Calculated properties

La₃Ru₂Cu₄ (space group C2/m); PET-MAD-S 1.6 (machine-learned potential); mean atomic volume 21 Å^3/atom
Sc₃RhAu₂ (space group P4/mmm); r²SCAN; mean atomic volume 18 Å^3/atom